| formula | space group | theory | net spin moment [μB/atom] |
|---|---|---|---|
| Fe6AlGe | P-6m2, No. 187 | r2SCAN | 1.88 |
| C18H18CuN8O16 | P-1, No. 2 | r2SCAN+rVV10 | 0.02 |
| lithium hexafluoromanganate(IV) (Li2MnF6) | P-3m1, No. 164 | r2SCAN+U | 0.33 |
| NaGdFeH6 | F-43m, No. 216 | r2SCAN | 0.78 |
| CeCrBO5 | C2/c | r2SCAN+U | 0.38 |
| Cs2CuBrCl3 | I4mm | r2SCAN+U+rVV10 | 0.00 |
| Rb2SrV3F12 | C2/m, No. 12 | r2SCAN+U | 0.39 |
| NH4NiPO4·6H2O | Pmn21 | r2SCAN+U+rVV10 | 0.07 |
| Rb2Co(SeO4)2·6H2O | P21/c | r2SCAN+U | 0.10 |
| EuMn2Sb2 | P-3m1, No. 164 | r2SCAN+rVV10 | 1.40 |
| KBe3NiF9 | P-6c2, No. 188 | r2SCAN+U | 0.00 |
| Rb3CeBi2Se6 | C2/m, No. 12 | r2SCAN+rVV10 | 0.08 |